DFT results

Q: What does r2SCAN give for Ti$_4$GeB$_2$N$_2$ (space group P-6m2)?
A: The formation energy is -1.34 eV per atom.

Q: What does r2SCAN give for Bi$_4$Sc$_2$In$_6$Ga$_4$O$_{21}$ (space group Cm)?
A: The formation energy is -1.92 eV per atom.

Task: estimate the r2SCAN+rVV10 result for Hg$_2$Zn$_5$Se$_5$ (space group Pm).
Answer: formation energy -0.65 eV per atom

Q: What does r2SCAN+rVV10 give for PbMo$_3$Te$_3$ (space group Imma)?
A: The formation energy is -0.19 eV per atom.

Q: What does r2SCAN+rVV10 give for Cu$_6$Mn$_{13}$Al$_5$Te$_{24}$ (space group C222)?
A: The formation energy is -0.45 eV per atom.

Q: What does r2SCAN give for Ca4NiO5 (space group C2/m)?
A: The formation energy is -2.75 eV per atom.

Q: What does r2SCAN give for Y$_3$InO (space group Pm-3m)?
A: The formation energy is -1.57 eV per atom.

Q: What does r2SCAN+rVV10 give for CsGa$_{11}$Sb$_{12}$ (space group C2)?
A: The formation energy is -0.23 eV per atom.

Q: What does r2SCAN give for ScRhSe (space group F-43m)?
A: The formation energy is -1.17 eV per atom.

Task: estimate the r2SCAN result for Zn$_2$Ge$_3$O$_8$ (space group P4$_3$32).
Answer: formation energy -1.78 eV per atom

Q: What does r2SCAN give for Li$_5$Pd$_4$Pt (space group R-3m)?
A: The formation energy is -0.46 eV per atom.

Q: What does r2SCAN give for strontium metaborate (space group Aea2)?
A: The formation energy is -2.91 eV per atom.